{"compound": "barium rhodium silicide BaRh2Si9", "space_group": "P-1", "system": "Va_Rh^× (site 1 of 2), 48-atom supercell, elemental reference states", "method": "HSE06", "remark": "doubtful: it includes the strain energy of another functional's geometry", "energy of formation [eV]": 5.11}
{"compound": "magnesium nickel phosphide MgNi5P2", "space_group": "Immm", "system": "(0 1 0) facet, 15.9 Å thick", "method": "SevenNet-0 (machine-learned potential)", "surface energy γ [J m-2]": 1.48}
{"compound": "NiAu8 intermetallic", "space_group": "I4/mmm", "method": "MACE-MPA-0 (machine-learned potential)", "lowest ω_opt(Γ) (< 0 if imaginary) [cm⁻¹]": 54.35}
{"compound": "Mg3Pd intermetallic", "system": "(11-20) surface slab, thickness ~12 Å, Au replacing the outermost Mg atoms", "method": "r2SCAN", "remark": "doubtful", "DOS within ~0.2 eV of E_F [states/eV per atom]": 0.341}